ωB97M-V//r²SCAN+rVV10 run on amorphous SiO2 with 4.1 OH per nm², reaction Hthd → thd* + H* (by O-H scission, opening one of the surface's Si-O bonds; Hthd = 2,2,6,6-tetramethyl-3,5-heptanedione (enol)), 1.45 nm² cell (remark: r2SCAN+rVV10 missed its lab check on barriers; one patch of a glass that a learned potential made; the slab has a lower form) finished: E_a from the adsorbed state = 1.35 eV, TS energy relative to separated reactants = 0.03 eV
r²SCAN+rVV10 run on otherwise H-covered Si(001)-2×1, with its top three layers of Ge, reaction Cl* + H* → HCl(g) (recombinative desorption) with one atom from each of two neighbouring top atoms that aren't dimerised (GeH-Cl and GeH-H), 2.36 nm² simulation cell (remark: this method missed its lab check on barriers; a lower path may exist) finished: forward activation energy = 1.91 eV, barrier for the back reaction of the adsorbed products = 1.56 eV
RPBE//r²SCAN+rVV10 run on chlorine-terminated Si(111) surface, reaction SiH4(g) + Cl* → H* + SiH3Cl(g) (exchange with a surface group; the two bonds swap partners) at a surface Si atom, 1.15 nm² simulation cell (remark: not checked against measurements) finished: activation barrier from the adsorbed state = 2.56 eV, transition state energy with respect to the isolated reactants = 2.62 eV, barrier for the back reaction of the adsorbed products = 2.82 eV, overall energy barrier including desorption (largest rise from any state to a later one) = 2.62 eV
rev-vdW-DF2//r²SCAN+rVV10 run on TiN (100), bare, reaction AlHMe2 → C2H6Al* + H* (by C-H scission, with the H going to the surface's N; AlHMe2 = hydridodimethylaluminium), 1.16 nm² periodic slab model (remark: r2SCAN+rVV10 missed its lab check on barriers) finished: E_a from the adsorbed state = 1.51 eV, TS energy relative to separated reactants = -0.71 eV